Computed values

Crystal  Symmetry  System  Method  Remark  Result  observed
triclinic Ba2SrGa3  #2  -  LDA  doubtful: it includes the strain energy of another functional's geometry  ΔE_f -0.4 eV per atom  -
tetragonal Ba2TlSbO6  #87  at 12 GPa  PET-OMAD-S (machine-learned potential)  -  lowest zone-centre optic mode frequency (negative when imaginary) 67.42 1/cm  -
trigonal In3Al3Sb2As4  #156  at 3 GPa  PBEsol  without LO-TO splitting  highest Γ-point phonon frequency 381 1/cm  -
tetragonal LiHg2TlSe4  #121  -  optB88-vdW  -  G_VRH 10.22 GPa; VRH Young's modulus 27.94 GPa; C11 40.36 GPa; C12 31.93 GPa; C13 31.31 GPa; C33 45.27 GPa  -
C11b Cr2Al  I4/mmm  +1.6% biaxial strain in the (110) plane  r2SCAN  -  a 2.939 Å; unit-cell parameter c 8.777 Å; theoretical density 5.741 g/cc; mean nearest-neighbor separation 2.434 Å; distance from aluminum to the closest atom in its first coordination shell 2.620 Å; distance from Al to its farthest first-shell neighbor 2.939 Å  unstrained Cr2Al (C48 type, I4/mmm): a = 3.004, c = 8.647 Å; unstrained Cr2Al (I4/mmm): density 5.633 g/cm³ (X-ray)
rhombohedral Ti3Co2PtGe3  #155  -  r2SCAN  -  D(E) averaged from about 0.4 eV below to about 0.4 eV above E_F 0.511 states/eV per atom; spin polarization ratio near the Fermi energy -11.47 %; largest normal-mode wavenumber at the simulation cell's Brillouin-zone center 295.7 1/cm; maximum local spin moment 1.064 Bohr magnetons; mixing energy relative to TiPtGe and TiCoGe in the P-6m2 structure -12.29 meV/atom  -
tetragonal MgAuZn2Se4  #121  -  HSE06  -  lowest zone-centre optic mode frequency (negative when imaginary) 38.52 1/cm  -
orthorhombic Cu2ZnSiS2Se2  #42  -  r²SCAN+D3(BJ)-ATM  -  m_e* 0.19 m₀  -
trigonal Ta2W3Ti4  #164  -  BEEF-vdW  -  calculated E_g 0.0 eV  -
tetragonal BaSr2Mg  #123  -  PBEsol  -  compression modulus 13 GPa  -
tetragonal HfPd  #129  -  PBEsol+SOC  -  D(E) averaged from about 0.2 eV below to about 0.2 eV above E_F 0.811 states/eV per atom  -
hexagonal AuAg3  #194  -  PBEsol  -  intrinsic resistivity at 300 K 3 μΩ-cm  -